{"formula": "monoclinic HfO2", "sg": "P2_1/c, monoclinic", "case": "Ba_Hf-Ta_Hf associate, charge 0, spin 1/2, about C1 symmetry, nucleus: Hf with 7 O at 1.97 to 2.45 Å, 2.27 Å from the atom with the most spin", "xc": "DD-PBE0 on HSE06 geometries", "remark": "this charge is never the stable one; the isotropic part lacks core polarization", "isotropic component of the ¹⁷⁷Hf hyperfine tensor [MHz]": -20.7, "dipolar ¹⁷⁷Hf hyperfine coupling constant T (A∥ = a_iso + 2T) [MHz]": -0.57}